Calculated properties

HfZr2TiN4 (space group Cmmm) was studied in PBEsol, where its Debye characteristic temperature from elastic data equals 649.4 K. Within PBEsol, Cd$_3$MgSeTe$_3$ (space group No. 160) is found to have a Debye characteristic temperature from elastic data of 169.6 K. Within PBEsol, MoCo$_6$Ga (space group No. 123) is found to have a Debye characteristic temperature from elastic data of 560.6 K. CdZn3SeTe3 (space group R3m) was studied in PBEsol, where its Debye characteristic temperature from elastic data equals 213.5 K. Within LDA, Ti$_2$NiAu (space group No. 99) is found to have a Debye characteristic temperature from elastic data of 368.8 K. HfSnO$_4$ (space group No. 13) was studied in r2SCAN, where its Debye characteristic temperature from elastic data equals 376.8 K. ScYTa$_2$O$_8$ (space group No. 3) was studied in PBEsol, where its Debye characteristic temperature from elastic data equals 378.8 K. BaCu$_2$Si (space group No. 59) was studied in PBEsol, where its Debye characteristic temperature from elastic data equals 255.4 K. Within PBEsol, NaYIn2I6 (space group R3) is found to have a Debye characteristic temperature from elastic data of 87.10 K. ZnYPd$_2$ (space group No. 123) was studied in HSE06, where its Debye characteristic temperature from elastic data equals 265.6 K. Ta$_2$Pb (space group No. 63) was studied in PBEsol, where its Debye characteristic temperature from elastic data equals 262.8 K. CdSb$_2$ (space group No. 96) was studied in PBEsol, where its Debye characteristic temperature from elastic data equals 170.8 K. TiVMoPt (space group No. 216) was studied in SG4, where its Debye characteristic temperature from elastic data equals 400.6 K. Within PBEsol, BaCdBiH (space group No. 156) is found to have a Debye characteristic temperature from elastic data of 200.7 K. Within PBEsol, BaSr$_2$La$_4$O$_9$ (space group No. 146) is found to have a Debye characteristic temperature from elastic data of 287.8 K. Cs4Cu3Ag (space group Pmm2) was studied in MACE-MPA-0 (machine-learned potential), where its Debye characteristic temperature from elastic data equals 110.5 K. Within PBEsol, RuIn$_2$ (space group No. 70) is found to have a Debye characteristic temperature from elastic data of 293.8 K. HfPtPd$_2$ (space group No. 123) was studied in vdW-DF2, where its Debye characteristic temperature from elastic data equals 270.9 K. Within HSE06, Cs$_2$Rb$_2$BeAs$_2$ (space group No. 166) is found to have a Debye characteristic temperature from elastic data of 120.5 K. KMgBO$_3$ (space group No. 15) was studied in PBEsol, where its Debye characteristic temperature from elastic data equals 547.9 K. Within PBEsol, MgSO4 (space group Pmn21) is found to have a Debye characteristic temperature from elastic data of 579.3 K. Within HSE06, ScRh$_2$Ag (space group No. 123) is found to have a Debye characteristic temperature from elastic data of 346.5 K. Within HSE06, PtSbTe (space group No. 31) is found to have a Debye characteristic temperature from elastic data of 200.4 K. WTiSiGe (space group Pmm2) was studied in PBEsol, where its Debye characteristic temperature from elastic data equals 373.5 K.